When S incorporated on the O sublattice in magnesium aluminate spinel is calculated with r2SCAN with HSE06 band edges (remark: such peaks were too low in GaN), the peak photon energy emitted if electron capture by the +1 charge state is radiative is 4.20 eV.
We ran HSE06 ΔSCF on r2SCAN geometries on an O atom (of a hydroxyl; neighbours Ga at 1.94 Å (which has 6 O), In at 2.09 Å (4 O); H at 1.002 Å; 1.0 Å from the defect) at interstitial H (charge -1; as a hydroxyl; nearest metals Ga at 2.3 Å, In at 2.6 Å, In at 2.7 Å, Ga at 2.7 Å and Ga at 2.7 Å) in amorphous In-Ga mixed oxide with a molar In-to-Ga ratio of 1:1 (remark: a learned potential made the glass; metals trap two of the electrons, and in HSE06 such forms are almost never as stable as charge +1; includes a lasting rearrangement of the glass; without the cell's charged background, about 0.2 eV higher per unit of positive charge) and found that its ΔBE(O 1s) relative to the O mean in the defect-free film is 0.32 eV.
We ran RPBE on interfacial diffusion of H at the Mo(110)/Ru(0001) coincidence interface (CSL-type match of 15:16 surface cells, in-plane rotation 24.7°, Ru strain 3% and 0.9%) (remark: the same calculation in r2SCAN missed its lab check; an idealized interface) and found that its interstitial H Em ∥ [-111] is 0.46 eV and its interstitial H Em ∥ [1-12] is 0.46 eV.
When ZnEt2 adsorbed on Ge(111), with one Cl on each top Ge atom (associative (non-dissociative) adsorption at 0.80 nm⁻²) is calculated with ωB97M-V//r2SCAN+rVV10 (remark: not checked against measurements; at best metastable, as a reacted form is lower in r2SCAN+rVV10), the adsorption energy, defined as E(adsorbate/surface) − E(surface) − E(free adsorbate) is -0.41 eV.
When pyridine adsorbed on GaN(0001), with three F for every four top Ga atoms (associative (non-dissociative) adsorption at 0.95 nm⁻²) is calculated with ωB97M-V//r2SCAN+rVV10 (remark: not checked against measurements; the slab has an unscreened polarization field; a bond of the surface opens), the adsorption energy, defined as E(adsorbate/surface) − E(surface) − E(free adsorbate) is -2.11 eV.
When the reaction CH4* → CH3* + H* on Si-terminated C54-TiSi2(111) precovered with 10.3 CH3 per nm² (1.36 nm² cell) is calculated with harmonic transition-state theory on RPBE//rev-vdW-DF2 (remark: the surface itself rearranges; the layer rearranges into a lower form than its reference; the layer has a lower arrangement that the search missed; the barrier may be too high, as the path starts above the reactants' lowest state; counts from the reactant's rearranged layer; the top may be too high, as its layer is in a higher form than the reactant's; may include a further rebuilding of the surface), the log10 of the forward rate coefficient in s⁻¹ at 200 °C is -31.0, the log10 of the forward rate coefficient in s⁻¹ at 300 °C is -24.0 and the log10 of the forward rate coefficient in s⁻¹ at 400 °C is -19.1.
We ran RPBE on interstitial O next to a vacancy of Al in AuAl (P21/m) (vacancy on the 2e Al site whose nearest neighbor is Au at 2.61 Å, cell with β = 92°) (remark: not checked against measurements; a lower pair with a displaced host atom isn't counted; only metastable, as the same atoms are lower as a pair) and found that its ΔEf relative to the most stable O site (Au-rich limit set by E_f = 0 for a native defect) is 0.97 eV, its ΔEf relative to the most stable O site (Al-rich limit set by E_f = 0 for a native defect) is 2.70 eV and its formation energy relative to the most stable O site, at the midpoint of the chemical potential range is 1.83 eV.
We ran DFT (PBEsol) on Cl at the coincidence-site interface formed by Ru(0001) and low (α) quartz SiO2(0001) with O termination (one solute atom per 0.82 nm², with SiO2 strained -0.9% and -0.9% to fit a 13:4 surface-cell match at 13.9° rotation) (remark: the same calculation in r2SCAN missed its lab check; an idealized interface, with no sites tried inside the SiO2; a lower, rearranged form isn't counted; may depend strongly on the coverage; the fracture surfaces are metastable; the bare oxygen-rich face may have a lower form) and found that its Rice-Wang ΔW_sep per solute, solute retained on the cleaved Ru surface (< 0 embrittling) is -2.54 eV.